compound, symmetry, method, theoretical smallest valence-to-conduction band separation at the same k-point [eV]
Rb3HSe, Pm-3m, r2SCAN+rVV10, 3.03